DFT results

Within GGA-PBEsol, a 2D sheet of Al$_2$BN$_3$ is found to have a formation energy per atom of -0.90 eV atom⁻¹.

Within MACE-MPA-0 (machine-learned potential), a Be-on-Ga substitution in Ti$_2$GaAs$_3$ (space group P$\bar{6}$m2, hexagonal) (substituted fraction x = 1/4) is found to have a ΔE$_{sub}$ of 0.26 eV.